Simulation summary

Q: What does r2SCAN give for Pd4Pt3Zn in C2/m?
A: The calculated E$_g$ (with SOC) is 0.00 eV.